| crystal | symmetry | theory | remark | mixing energy relative to SiO2 and SnO2 in the P6322 structure [meV/atom] |
|---|---|---|---|---|
| ordered Sn0.25Si0.75O2 | P3, trigonal | HSE06 hybrid DFT | doubtful: the cell and its end members may not have kept one structure | 7.825 |
| SnSiO4 | P63 | MACE-MPA-0+D3(BJ) (machine-learned potential) | doubtful: the cell and its end members may not have kept one structure | 16.09 |